Relaxed structures from a DFT study of the reaction O-SiH2(NEt2)* + O3 → O-SiH(NEt2)(OOOH)* (oxidant's insertion; following O-H* + SiH2(NEt2)2 → O-SiH2(NEt2)* + HNEt2; the grafted Si is bonded to one O of the surface) on α-cristobalite SiO2(101) with 4.9 single silanols per nm²

They can include metastable forms and reference structures, such as a clean host or a free molecule. Learned potentials proposed many of the starting structures, and made any amorphous part.

A slab (C4H27NO67Si33), relaxed in r2SCAN+rVV10 with the first 40 atoms held:
132
Lattice="12.8567 0 0 -2.0524 12.6918 0 0 0 27.5" pbc="T T F"
H 7.08 2.814 6
H 3.353 5.987 6
H -0.375 9.16 6
H 8.755 12.333 6
H 1.73 0.184 6.474
H 10.859 3.357 6.474
H 7.132 6.53 6.474
H 3.405 9.703 6.474
O 5.86 1.102 7.332
O 2.133 4.275 7.332
O 11.262 7.448 7.332
O 7.535 10.621 7.332
Si 6.589 2.542 7.355
Si 2.862 5.715 7.355
Si -0.866 8.888 7.355
Si 8.264 12.061 7.355
Si 2.254 0.294 7.843
O 9.266 0.518 7.774
Si 11.383 3.467 7.843
O 5.539 3.691 7.774
Si 7.656 6.64 7.843
O 1.812 6.864 7.774
Si 3.929 9.813 7.843
O 10.942 10.037 7.774
O 0 2.816 7.898
O 9.129 5.989 7.898
O 5.402 9.162 7.898
O 1.675 12.335 7.898
Si 5.232 0.017 8.345
O 2.383 1.84 8.29
Si 1.505 3.19 8.345
O 11.512 5.013 8.29
Si 10.634 6.363 8.345
O 7.785 8.186 8.29
Si 6.907 9.536 8.345
O 4.058 11.358 8.29
O 7.806 2.577 8.414
O 4.078 5.75 8.414
O 0.351 8.923 8.414
O 9.48 12.096 8.414
Si 9.11 1.723 8.845
Si 10.775 11.236 8.848
O 10.408 2.68 8.863
Si 5.378 4.891 8.853
O 6.679 5.849 8.862
Si 1.649 8.064 8.855
O 2.953 9.019 8.863
O -0.775 12.189 8.866
O 5.231 0.621 9.848
O 1.531 3.845 9.816
O 10.671 7.02 9.815
O 6.92 10.165 9.833
O 8.957 1.148 10.345
O 5.21 4.296 10.346
O 1.451 7.484 10.349
O 10.528 10.655 10.332
O 0.146 2.148 11.247
O 9.196 5.365 11.205
Si 9.995 6.772 11.25
Si 4.605 0.41 11.323
Si 0.886 3.59 11.265
O 5.462 8.555 11.307
Si 6.269 9.954 11.291
O 1.768 11.691 11.373
O -0.166 4.768 11.608
O 8.978 7.977 11.589
O 5.292 11.194 11.627
O 3.613 1.637 11.672
Si 11.074 10.83 11.845
Si 9.462 1.397 11.861
Si 5.698 4.536 11.873
Si 1.942 7.681 11.882
O -0.328 10.161 11.97
O 10.922 0.771 12.14
O 7.169 3.918 12.134
O 3.411 7.049 12.09
O 9.581 2.966 12.218
O 5.822 6.109 12.199
O -1.631 12.391 12.23
Si 8.712 4.321 12.35
O 2.058 9.239 12.275
O 5.788 0.435 12.434
Si 12.486 1.095 12.368
O 2.053 3.643 12.378
O 11.148 6.77 12.384
Si 4.942 7.453 12.386
O 7.447 9.965 12.406
Si 1.171 10.587 12.409
Si -0.388 5.908 12.74
Si 8.761 9.085 12.749
O 8.402 0.653 12.822
Si 3.371 2.795 12.787
O 4.655 3.778 12.847
O 0.893 6.885 12.828
O 10.033 10.081 12.839
Si 5.096 12.324 12.768
O 8.953 5.003 13.814
O -0.13 1.735 13.851
O 5.082 8.026 13.893
O 1.099 11.141 13.916
H 9.87 4.985 14.124
H 0.79 1.736 14.158
O 2.983 2.177 14.232
O -0.764 5.204 14.164
H 5.973 8.183 14.227
O 8.442 8.363 14.172
O 4.962 11.64 14.219
H 8.748 7.456 14.287
H 8.184 11.543 14.346
H -0.285 4.403 14.401
H 1.84 11.562 14.378
H 3.616 1.594 14.697
H 10.9 0.345 14.985
H 9.782 2.27 15.061
H 8.02 2.175 15.172
C 8.358 12.101 15.27
O 4.588 0.3 15.419
H 6.262 9.983 15.605
Si 5.716 11.354 15.632
H 10.229 11.125 15.692
C 8.942 2.199 15.754
N 7.073 12.412 15.883
C 9.276 11.301 16.193
H 8.937 3.095 16.376
H 8.832 10.335 16.434
C 9.061 0.956 16.64
O 4.185 0.121 16.669
H 4.781 11.598 16.746
O 2.101 11.616 17.065
H 9.467 11.844 17.12
H 8.207 0.905 17.318
H 9.966 1.035 17.255

A slab (C4H27NO67Si33), relaxed in r2SCAN+rVV10 with the first 40 atoms held:
132
Lattice="12.8567 0 0 -2.0524 12.6918 0 0 0 27.5" pbc="T T F"
H 7.08 2.814 6
H 3.353 5.987 6
H -0.375 9.16 6
H 8.755 12.333 6
H 1.73 0.184 6.474
H 10.859 3.357 6.474
H 7.132 6.53 6.474
H 3.405 9.703 6.474
O 5.86 1.102 7.332
O 2.133 4.275 7.332
O 11.262 7.448 7.332
O 7.535 10.621 7.332
Si 6.589 2.542 7.355
Si 2.862 5.715 7.355
Si -0.866 8.888 7.355
Si 8.264 12.061 7.355
Si 2.254 0.294 7.843
O 9.266 0.518 7.774
Si 11.383 3.467 7.843
O 5.539 3.691 7.774
Si 7.656 6.64 7.843
O 1.812 6.864 7.774
Si 3.929 9.813 7.843
O 10.942 10.037 7.774
O 0 2.816 7.898
O 9.129 5.989 7.898
O 5.402 9.162 7.898
O 1.675 12.335 7.898
Si 5.232 0.017 8.345
O 2.383 1.84 8.29
Si 1.505 3.19 8.345
O 11.512 5.013 8.29
Si 10.634 6.363 8.345
O 7.785 8.186 8.29
Si 6.907 9.536 8.345
O 4.058 11.358 8.29
O 7.806 2.577 8.414
O 4.078 5.75 8.414
O 0.351 8.923 8.414
O 9.48 12.096 8.414
Si 9.109 1.724 8.843
Si 10.776 11.236 8.849
O 10.409 2.679 8.864
Si 5.376 4.891 8.851
O 6.679 5.845 8.864
Si 1.651 8.066 8.852
O 2.953 9.022 8.864
O -0.775 12.189 8.866
O 5.27 0.623 9.844
O 1.506 3.818 9.833
O 10.674 7.01 9.819
O 6.932 10.166 9.831
O 8.937 1.152 10.338
O 5.17 4.298 10.338
O 10.545 10.651 10.336
O 1.464 7.498 10.352
Si 4.612 0.397 11.297
O 0.123 2.167 11.334
Si 0.887 3.596 11.306
O 9.229 5.36 11.252
Si 10.027 6.766 11.271
O 5.522 8.514 11.297
Si 6.291 9.935 11.291
O 1.727 11.7 11.286
O 3.625 1.627 11.624
O 9.003 7.973 11.599
O 5.28 11.15 11.62
O -0.131 4.797 11.661
Si 9.435 1.382 11.857
Si 5.701 4.5 11.855
Si 1.973 7.694 11.877
Si 11.071 10.837 11.853
O 7.172 3.857 12.027
O -0.323 10.173 12.008
O 10.885 0.718 12.11
O 3.443 7.069 12.077
O 5.835 6.066 12.217
O -1.642 12.397 12.239
O 9.568 2.94 12.251
O 2.077 9.26 12.279
Si 1.195 10.607 12.348
O 5.755 0.365 12.446
Si 12.431 1.08 12.405
O 2.085 3.626 12.392
Si 8.694 4.3 12.351
O 11.188 6.784 12.39
Si 4.984 7.429 12.382
O 7.466 9.966 12.408
O 8.358 0.635 12.796
Si 3.393 2.756 12.765
O 4.678 3.734 12.847
Si -0.34 5.945 12.795
O 0.937 6.931 12.848
Si 8.774 9.079 12.756
Si 5.081 12.279 12.762
O 10.046 10.077 12.852
O 8.895 5.017 13.793
O 1.333 11.32 13.811
O 12.556 1.643 13.922
O 5.125 8.017 13.886
H 0.578 1.903 14.227
O 3.05 2.046 14.188
H 6.018 8.153 14.222
O 8.453 8.346 14.175
O 5.019 11.549 14.195
O -0.512 5.321 14.277
H 8.76 7.435 14.268
H 3.468 1.197 14.365
H 7.597 12.235 14.424
H 11.501 4.894 14.456
H 8.638 4.489 14.591
H 1.29 10.749 14.581
O 7.747 2.431 15.078
H 9.857 11.742 15.219
H 10.243 0.862 15.413
C 7.871 12.507 15.442
O 7.251 1.434 15.721
O 8.185 3.426 15.833
Si 5.332 11.386 15.767
H 8.73 10.566 15.906
C 9.022 11.617 15.91
H 5.696 9.971 16.014
N 6.68 12.393 16.277
H 4.185 11.78 16.609
H 9.367 11.884 16.909
H 9.119 2.141 17.505
H 10.655 1.266 17.649
C 8.877 0.007 17.695
C 9.619 1.3 17.987
H 7.873 0.051 18.123
H 7.343 11.86 18.183
H 9.628 1.468 19.064

A slab (C4H27NO67Si33), relaxed in r2SCAN+rVV10 with the first 40 atoms held:
132
Lattice="12.8567 0 0 -2.0524 12.6918 0 0 0 27.5" pbc="T T F"
H 7.08 2.814 6
H 3.353 5.987 6
H -0.375 9.16 6
H 8.755 12.333 6
H 1.73 0.184 6.474
H 10.859 3.357 6.474
H 7.132 6.53 6.474
H 3.405 9.703 6.474
O 5.86 1.102 7.332
O 2.133 4.275 7.332
O 11.262 7.448 7.332
O 7.535 10.621 7.332
Si 6.589 2.542 7.355
Si 2.862 5.715 7.355
Si -0.866 8.888 7.355
Si 8.264 12.061 7.355
Si 2.254 0.294 7.843
O 9.266 0.518 7.774
Si 11.383 3.467 7.843
O 5.539 3.691 7.774
Si 7.656 6.64 7.843
O 1.812 6.864 7.774
Si 3.929 9.813 7.843
O 10.942 10.037 7.774
O 0 2.816 7.898
O 9.129 5.989 7.898
O 5.402 9.162 7.898
O 1.675 12.335 7.898
Si 5.232 0.017 8.345
O 2.383 1.84 8.29
Si 1.505 3.19 8.345
O 11.512 5.013 8.29
Si 10.634 6.363 8.345
O 7.785 8.186 8.29
Si 6.907 9.536 8.345
O 4.058 11.358 8.29
O 7.806 2.577 8.414
O 4.078 5.75 8.414
O 0.351 8.923 8.414
O 9.48 12.096 8.414
Si 9.107 1.721 8.849
O 10.408 2.677 8.863
Si 5.376 4.888 8.854
O 6.678 5.846 8.865
Si 1.651 8.068 8.86
O 2.957 9.018 8.863
Si 10.776 11.238 8.85
O -0.775 12.189 8.866
O 5.282 0.655 9.821
O 1.533 3.829 9.825
O 10.665 7.004 9.823
O 6.898 10.164 9.834
O 8.933 1.149 10.349
O 5.182 4.286 10.342
O 10.531 10.67 10.341
O 1.466 7.543 10.38
Si 4.596 0.381 11.25
O 0.087 2.154 11.235
O 9.172 5.355 11.217
O 1.777 11.648 11.194
Si 0.872 3.571 11.268
Si 9.981 6.757 11.257
O 5.489 8.513 11.317
Si 6.267 9.933 11.3
O 3.557 1.58 11.557
O -0.142 4.78 11.61
O 8.976 7.972 11.593
O 5.259 11.142 11.663
Si 9.412 1.383 11.877
Si 5.648 4.484 11.881
Si 1.92 7.735 11.928
Si 11.056 10.856 11.861
O -0.326 10.228 11.997
O 10.873 0.76 12.146
O 7.132 3.899 12.129
O 9.536 2.952 12.24
O 5.741 6.051 12.242
O 3.388 7.116 12.174
O -1.669 12.418 12.259
O 5.742 0.419 12.392
Si 12.427 1.114 12.375
O 2.033 3.573 12.396
Si 8.672 4.309 12.356
O 11.133 6.748 12.394
Si 4.946 7.444 12.416
O 2.02 9.287 12.38
O 7.456 9.968 12.394
Si 1.184 10.676 12.359
Si 3.341 2.676 12.731
O 8.342 0.633 12.825
O 4.615 3.671 12.832
Si -0.391 5.903 12.751
O 0.862 6.92 12.847
Si 8.759 9.085 12.752
O 10.041 10.067 12.845
Si 5.041 12.301 12.768
O 1.259 11.504 13.744
O -0.189 1.799 13.837
O 8.89 5 13.82
O 5.167 8.026 13.914
H 3.195 0.93 14.102
O 3.01 1.884 14.117
H 0.722 1.762 14.161
H 9.796 4.964 14.158
O -0.729 5.176 14.171
H 6.077 8.2 14.188
O 8.415 8.348 14.163
O 4.848 11.638 14.227
H -0.383 4.286 14.301
H 8.714 7.438 14.268
H 1.873 11.252 14.518
H 1.155 8.996 15.013
H 3.677 9.342 15.13
H 5.737 0.741 15.634
Si 4.163 12.028 15.656
H 2.051 7.684 15.771
C 1.764 8.731 15.878
N 2.746 11.042 15.895
C 3.018 9.586 15.964
H 0.794 11.107 16.653
H 5.188 11.812 16.704
H 1.669 12.625 16.717
O 4.213 2.629 16.764
H 1.142 8.816 16.771
H 3.567 9.342 16.883
C 1.768 11.548 16.883
O 5.282 2.783 17.419
O 5.721 1.779 18.06
C 2.132 11.286 18.337
H 2.176 10.219 18.557
H 3.098 11.728 18.589
H 1.381 11.731 18.991

A slab (C4H27NO67Si33), relaxed in r2SCAN+rVV10 with the first 40 atoms held:
132
Lattice="12.8567 0 0 -2.0524 12.6918 0 0 0 27.5" pbc="T T F"
H 7.08 2.814 6
H 3.353 5.987 6
H -0.375 9.16 6
H 8.755 12.333 6
H 1.73 0.184 6.474
H 10.859 3.357 6.474
H 7.132 6.53 6.474
H 3.405 9.703 6.474
O 5.86 1.102 7.332
O 2.133 4.275 7.332
O 11.262 7.448 7.332
O 7.535 10.621 7.332
Si 6.589 2.542 7.355
Si 2.862 5.715 7.355
Si -0.866 8.888 7.355
Si 8.264 12.061 7.355
Si 2.254 0.294 7.843
O 9.266 0.518 7.774
Si 11.383 3.467 7.843
O 5.539 3.691 7.774
Si 7.656 6.64 7.843
O 1.812 6.864 7.774
Si 3.929 9.813 7.843
O 10.942 10.037 7.774
O 0 2.816 7.898
O 9.129 5.989 7.898
O 5.402 9.162 7.898
O 1.675 12.335 7.898
Si 5.232 0.017 8.345
O 2.383 1.84 8.29
Si 1.505 3.19 8.345
O 11.512 5.013 8.29
Si 10.634 6.363 8.345
O 7.785 8.186 8.29
Si 6.907 9.536 8.345
O 4.058 11.358 8.29
O 7.806 2.577 8.414
O 4.078 5.75 8.414
O 0.351 8.923 8.414
O 9.48 12.096 8.414
Si 9.105 1.72 8.848
Si 10.775 11.237 8.849
O 10.408 2.675 8.864
Si 5.378 4.889 8.853
O 6.678 5.848 8.865
Si 1.652 8.069 8.858
O 2.957 9.019 8.862
O -0.776 12.189 8.865
O 5.293 0.658 9.819
O 1.514 3.812 9.838
O 10.667 7.008 9.82
O 6.903 10.168 9.832
O 8.912 1.142 10.341
O 5.192 4.288 10.343
O 10.535 10.652 10.334
O 1.474 7.543 10.378
Si 4.605 0.379 11.244
O 9.204 5.338 11.216
O 1.778 11.652 11.175
O 0.087 2.16 11.298
Si 0.878 3.573 11.301
Si 9.993 6.752 11.256
O 5.509 8.509 11.313
Si 6.28 9.933 11.3
O 3.569 1.58 11.549
O 8.972 7.954 11.595
O -0.114 4.792 11.665
O 5.264 11.134 11.669
Si 11.069 10.837 11.849
Si 9.413 1.361 11.864
Si 5.675 4.487 11.877
Si 1.946 7.745 11.918
O -0.311 10.211 11.983
O 10.868 0.709 12.09
O 7.158 3.897 12.119
O 9.557 2.927 12.231
O 5.766 6.052 12.242
O 3.409 7.115 12.162
O -1.656 12.399 12.236
Si 1.195 10.675 12.34
O 5.743 0.407 12.394
Si 12.409 1.076 12.385
O 2.059 3.567 12.413
Si 8.703 4.29 12.353
O 11.147 6.762 12.387
Si 4.967 7.443 12.412
O 2.053 9.299 12.363
O 7.471 9.967 12.392
Si 3.375 2.674 12.725
Si 8.768 9.075 12.749
O 8.345 0.625 12.825
O 4.641 3.677 12.828
Si -0.373 5.943 12.779
O 10.06 10.045 12.838
Si 5.044 12.294 12.773
O 0.891 6.948 12.853
O 1.266 11.505 13.726
O 8.926 4.975 13.818
O 12.558 1.677 13.886
O 5.178 8.025 13.911
H 3.22 0.922 14.086
O 3.101 1.885 14.126
H 9.827 4.918 14.167
O -0.729 5.305 14.229
H 6.088 8.191 14.191
O 8.419 8.346 14.164
O 4.853 11.631 14.232
H 0.586 1.688 14.269
H 8.74 7.445 14.284
H 1.883 11.248 14.492
H -0.115 4.679 14.634
H 1.11 9.006 14.985
H 3.64 9.291 15.157
O 1.116 3.531 15.676
Si 4.205 11.949 15.693
H 5.864 0.681 15.813
H 1.96 7.679 15.766
O 2.254 4.065 15.92
C 1.694 8.733 15.865
N 2.739 11.022 15.887
C 2.966 9.558 15.974
O 3.06 3.391 16.602
H 0.778 11.104 16.617
H 1.637 12.629 16.619
H 1.056 8.833 16.744
H 5.223 11.573 16.702
C 1.746 11.563 16.838
H 3.488 9.306 16.907
C 2.094 11.371 18.306
H 2.175 10.314 18.567
H 3.042 11.853 18.556
H 1.318 11.809 18.936

A slab (C4H27NO64Si33), relaxed in r2SCAN+rVV10 with the first 40 atoms held:
129
Lattice="12.8567 0 0 -2.0524 12.6918 0 0 0 27.5" pbc="T T F"
H 7.08 2.814 6
H 3.353 5.987 6
H -0.375 9.16 6
H 8.755 12.333 6
H 1.73 0.184 6.474
H 10.859 3.357 6.474
H 7.132 6.53 6.474
H 3.405 9.703 6.474
O 5.86 1.102 7.332
O 2.133 4.275 7.332
O 11.262 7.448 7.332
O 7.535 10.621 7.332
Si 6.589 2.542 7.355
Si 2.862 5.715 7.355
Si -0.866 8.888 7.355
Si 8.264 12.061 7.355
Si 2.254 0.294 7.843
O 9.266 0.518 7.774
Si 11.383 3.467 7.843
O 5.539 3.691 7.774
Si 7.656 6.64 7.843
O 1.812 6.864 7.774
Si 3.929 9.813 7.843
O 10.942 10.037 7.774
O 0 2.816 7.898
O 9.129 5.989 7.898
O 5.402 9.162 7.898
O 1.675 12.335 7.898
Si 5.232 0.017 8.345
O 2.383 1.84 8.29
Si 1.505 3.19 8.345
O 11.512 5.013 8.29
Si 10.634 6.363 8.345
O 7.785 8.186 8.29
Si 6.907 9.536 8.345
O 4.058 11.358 8.29
O 7.806 2.577 8.414
O 4.078 5.75 8.414
O 0.351 8.923 8.414
O 9.48 12.096 8.414
Si 10.778 11.238 8.85
Si 9.108 1.721 8.852
O 10.409 2.677 8.863
Si 5.378 4.893 8.855
O 6.68 5.848 8.863
Si 1.647 8.065 8.853
O 2.953 9.018 8.865
O -0.774 12.19 8.865
O 5.252 0.631 9.836
O 1.533 3.83 9.824
O 10.675 7.013 9.817
O 6.92 10.158 9.836
O 10.554 10.668 10.343
O 8.938 1.16 10.356
O 5.19 4.327 10.358
O 1.426 7.499 10.35
O 0.103 2.144 11.241
O 9.191 5.351 11.199
Si 9.989 6.76 11.246
Si 4.598 0.399 11.289
Si 0.868 3.572 11.265
O 5.448 8.54 11.296
Si 6.265 9.937 11.293
O 1.735 11.686 11.293
O 3.591 1.621 11.611
O -0.167 4.765 11.6
O 8.973 7.967 11.572
O 5.291 11.179 11.629
Si 9.415 1.395 11.887
Si 5.662 4.548 11.894
Si 1.914 7.671 11.884
Si 11.054 10.854 11.87
O -0.334 10.213 12.049
O 7.137 3.94 12.137
O 3.381 7.038 12.072
O 10.878 0.77 12.156
O 9.535 2.963 12.255
O 5.768 6.112 12.276
O 2.033 9.23 12.305
O -1.665 12.414 12.269
O 5.757 0.416 12.414
Si 12.434 1.113 12.384
O 2.026 3.602 12.394
Si 8.683 4.329 12.357
O 11.139 6.758 12.383
Si 4.902 7.473 12.395
O 7.429 9.909 12.418
Si 1.195 10.607 12.375
Si -0.404 5.889 12.744
O 8.349 0.646 12.837
Si 3.353 2.748 12.751
O 4.618 3.749 12.842
O 0.869 6.881 12.837
Si 8.764 9.055 12.755
O 10.012 10.082 12.835
Si 5.06 12.299 12.778
O -0.179 1.795 13.846
O 8.907 5.049 13.806
O 1.364 11.296 13.845
O 4.96 8.103 13.883
H 9.814 5.022 14.144
H 0.736 1.775 14.161
O 3 2.027 14.171
O -0.764 5.166 14.159
H 8.623 7.339 14.179
O 8.542 8.301 14.174
H 5.73 8.596 14.2
O 4.875 11.593 14.197
H 3.42 1.179 14.35
H -0.407 4.284 14.309
H 7.822 11.422 14.391
H 1.808 10.777 14.52
C 7.885 11.723 15.436
H 8.908 12.046 15.638
H 7.24 12.596 15.571
Si 4.867 11.107 15.752
H 3.614 10.342 15.98
N 6.162 10.053 16.124
H 8.215 9.759 16.237
C 7.511 10.586 16.371
H 6.681 8.075 16.518
H 4.955 8.387 16.46
H 4.862 12.348 16.568
C 5.904 8.788 16.821
H 7.608 10.93 17.409
C 5.868 8.892 18.341
H 6.82 9.236 18.747
H 5.09 9.588 18.663
H 5.654 7.916 18.781

A slab (C4H27NO67Si33), relaxed in r2SCAN+rVV10 with the first 40 atoms held:
132
Lattice="12.8567 0 0 -2.0524 12.6918 0 0 0 27.5" pbc="T T F"
H 7.08 2.814 6
H 3.353 5.987 6
H -0.375 9.16 6
H 8.755 12.333 6
H 1.73 0.184 6.474
H 10.859 3.357 6.474
H 7.132 6.53 6.474
H 3.405 9.703 6.474
O 5.86 1.102 7.332
O 2.133 4.275 7.332
O 11.262 7.448 7.332
O 7.535 10.621 7.332
Si 6.589 2.542 7.355
Si 2.862 5.715 7.355
Si -0.866 8.888 7.355
Si 8.264 12.061 7.355
Si 2.254 0.294 7.843
O 9.266 0.518 7.774
Si 11.383 3.467 7.843
O 5.539 3.691 7.774
Si 7.656 6.64 7.843
O 1.812 6.864 7.774
Si 3.929 9.813 7.843
O 10.942 10.037 7.774
O 0 2.816 7.898
O 9.129 5.989 7.898
O 5.402 9.162 7.898
O 1.675 12.335 7.898
Si 5.232 0.017 8.345
O 2.383 1.84 8.29
Si 1.505 3.19 8.345
O 11.512 5.013 8.29
Si 10.634 6.363 8.345
O 7.785 8.186 8.29
Si 6.907 9.536 8.345
O 4.058 11.358 8.29
O 7.806 2.577 8.414
O 4.078 5.75 8.414
O 0.351 8.923 8.414
O 9.48 12.096 8.414
Si 10.776 11.239 8.848
Si 9.105 1.72 8.855
O 10.409 2.674 8.864
Si 5.376 4.891 8.857
O 6.68 5.845 8.865
Si 1.649 8.068 8.858
O 2.957 9.016 8.864
O -0.774 12.19 8.866
O 5.284 0.655 9.821
O 1.535 3.821 9.829
O 10.675 6.997 9.824
O 6.919 10.153 9.838
O 10.535 10.67 10.339
O 8.92 1.162 10.362
O 5.173 4.321 10.357
O 1.437 7.543 10.373
Si 4.602 0.365 11.247
O 0.082 2.137 11.227
O 9.206 5.308 11.202
O 1.784 11.631 11.177
Si 0.874 3.551 11.269
Si 9.996 6.723 11.254
O 5.486 8.486 11.293
Si 6.283 9.896 11.296
O 3.563 1.559 11.565
O -0.14 4.757 11.618
O 8.974 7.923 11.592
O 5.279 11.109 11.657
Si 9.391 1.362 11.9
Si 5.633 4.504 11.9
Si 1.908 7.718 11.916
Si 11.056 10.853 11.859
O -0.325 10.228 12.001
O 10.863 0.752 12.144
O 7.122 3.92 12.122
O 3.372 7.081 12.117
O 9.499 2.925 12.303
O 5.718 6.059 12.319
Si 1.192 10.664 12.346
O -1.677 12.412 12.269
O 5.751 0.386 12.385
Si 12.415 1.107 12.373
O 2.03 3.54 12.401
Si 8.664 4.303 12.36
O 11.142 6.725 12.394
Si 4.912 7.457 12.414
O 2.017 9.269 12.379
O 7.451 9.874 12.412
Si 3.346 2.657 12.738
O 8.339 0.578 12.846
O 4.609 3.664 12.834
Si -0.385 5.881 12.758
O 0.864 6.902 12.849
Si 8.79 9.034 12.757
O 10.038 10.056 12.829
Si 5.034 12.253 12.772
O 1.287 11.508 13.725
O -0.205 1.805 13.83
O 8.867 5.049 13.803
O 5.033 8.101 13.894
H 3.195 0.905 14.09
O 3.037 1.863 14.128
H 5.742 8.711 14.132
H 0.702 1.762 14.163
H 9.764 5.011 14.163
O -0.713 5.157 14.181
H 8.611 7.308 14.16
O 8.609 8.274 14.189
O 4.785 11.537 14.195
H -0.406 4.25 14.292
H 1.861 11.213 14.502
H 3.189 9.007 15.034
H 0.639 9.243 14.961
O 7.153 10.191 15.289
H 1.226 7.733 15.648
H 7.597 9.444 15.728
Si 4.276 11.513 15.727
C 1.188 8.812 15.8
C 2.608 9.345 15.893
N 2.692 10.834 15.912
H 6.336 0.185 16.282
O 6.634 10.952 16.353
O 5.262 10.476 16.591
H 0.616 8.998 16.71
H 0.788 11.265 16.673
H 3.097 8.928 16.78
H 1.944 12.572 16.793
C 1.829 11.492 16.919
C 2.133 11.103 18.357
H 1.975 10.037 18.527
H 3.169 11.334 18.615
H 1.481 11.65 19.039

A slab (C4H27NO67Si33), relaxed in r2SCAN+rVV10 with the first 40 atoms held:
132
Lattice="12.8567 0 0 -2.0524 12.6918 0 0 0 27.5" pbc="T T F"
H 7.08 2.814 6
H 3.353 5.987 6
H -0.375 9.16 6
H 8.755 12.333 6
H 1.73 0.184 6.474
H 10.859 3.357 6.474
H 7.132 6.53 6.474
H 3.405 9.703 6.474
O 5.86 1.102 7.332
O 2.133 4.275 7.332
O 11.262 7.448 7.332
O 7.535 10.621 7.332
Si 6.589 2.542 7.355
Si 2.862 5.715 7.355
Si -0.866 8.888 7.355
Si 8.264 12.061 7.355
Si 2.254 0.294 7.843
O 9.266 0.518 7.774
Si 11.383 3.467 7.843
O 5.539 3.691 7.774
Si 7.656 6.64 7.843
O 1.812 6.864 7.774
Si 3.929 9.813 7.843
O 10.942 10.037 7.774
O 0 2.816 7.898
O 9.129 5.989 7.898
O 5.402 9.162 7.898
O 1.675 12.335 7.898
Si 5.232 0.017 8.345
O 2.383 1.84 8.29
Si 1.505 3.19 8.345
O 11.512 5.013 8.29
Si 10.634 6.363 8.345
O 7.785 8.186 8.29
Si 6.907 9.536 8.345
O 4.058 11.358 8.29
O 7.806 2.577 8.414
O 4.078 5.75 8.414
O 0.351 8.923 8.414
O 9.48 12.096 8.414
Si 9.107 1.721 8.848
Si 10.778 11.24 8.846
O 10.407 2.677 8.863
Si 5.373 4.888 8.852
O 6.678 5.843 8.866
Si 1.652 8.068 8.858
O 2.957 9.019 8.863
O -0.773 12.191 8.865
O 5.288 0.654 9.822
O 1.54 3.835 9.822
O 10.632 6.987 9.837
O 6.93 10.152 9.839
O 8.932 1.133 10.342
O 5.148 4.28 10.331
O 10.552 10.674 10.34
O 1.466 7.544 10.377
Si 4.601 0.372 11.247
O 0.075 2.171 11.217
O 1.789 11.637 11.185
Si 0.878 3.578 11.265
O 9.192 5.352 11.309
Si 9.996 6.754 11.302
O 5.533 8.479 11.309
Si 6.289 9.908 11.295
O 3.56 1.561 11.566
O -0.126 4.789 11.617
O 5.259 11.112 11.623
O 8.998 7.975 11.663
Si 9.423 1.359 11.868
Si 5.652 4.448 11.861
Si 1.946 7.728 11.916
Si 11.085 10.887 11.851
O 7.126 3.821 12.035
O -0.309 10.235 12.012
O 10.888 0.734 12.123
O 3.417 7.108 12.132
O 9.535 2.921 12.24
O 5.769 6.011 12.238
O -1.623 12.451 12.231
O 5.749 0.392 12.393
Si 12.433 1.125 12.355
O 2.037 3.554 12.393
Si 8.64 4.262 12.381
O 11.176 6.758 12.406
Si 4.977 7.405 12.398
O 2.049 9.28 12.373
O 7.458 9.968 12.421
Si 1.209 10.664 12.353
Si 3.345 2.663 12.736
Si 5.048 12.27 12.729
O 8.366 0.575 12.813
O 4.622 3.653 12.828
Si -0.354 5.906 12.771
Si 8.8 9.118 12.786
O 10.05 10.14 12.842
O 0.902 6.922 12.851
O 1.309 11.494 13.742
O -0.205 1.809 13.82
O 8.682 4.85 13.886
O 5.184 7.991 13.897
H 3.192 0.92 14.102
O 3.025 1.875 14.127
H 0.701 1.782 14.158
O -0.628 5.191 14.202
H 9.503 5.22 14.224
O 8.577 8.377 14.211
O 4.893 11.546 14.172
H -0.449 4.247 14.27
H 6.07 7.934 14.273
H 6.89 10.817 14.545
H 1.911 11.214 14.495
H 8.469 8.939 14.987
H 0.921 9.119 14.986
H 3.483 9.117 15.04
O 7.324 10.585 15.388
H 1.65 7.666 15.656
Si 4.321 11.703 15.687
C 1.514 8.736 15.817
C 2.878 9.4 15.902
N 2.818 10.888 15.92
H 6.21 0.434 16.026
O 6.734 11.479 16.299
H 0.936 8.861 16.733
O 5.42 10.922 16.673
H 0.89 11.149 16.695
H 3.41 9.034 16.786
H 1.926 12.556 16.797
C 1.908 11.471 16.93
C 2.259 11.119 18.367
H 2.201 10.044 18.544
H 3.272 11.445 18.614
H 1.566 11.608 19.052
